Crystal  Theory  Remark  Result
SiH2OH adsorbed on the Mo(110) surface  rev-vdW-DF2  some starts fell apart, so it may be short-lived  shortest bond from adsorbate Si to surface Mo 2.51 Å; shortest bond from adsorbate H to surface Mo 1.82 Å; O-H bond length within the adsorbate 0.97 Å; O-Si bond length within the adsorbate 1.65 Å; longest Si-H bond length within the adsorbate 1.77 Å
cyclo[CH(SiI2)CHCHCHCH] adsorbed on Si-terminated hexagonal MoSi2(10-11)  rev-vdW-DF2  the surface itself rearranges; some starts fell apart, so it may be short-lived  shortest bond from adsorbate Si to surface Mo 2.60 Å; shortest bond from adsorbate Si to surface Si 2.68 Å; shortest bond from adsorbate C to surface Si 1.93 Å; longest I-Si bond length within the adsorbate 2.60 Å; Si-C bond length within the adsorbate 1.94 Å; longest C-C bond length within the adsorbate 1.55 Å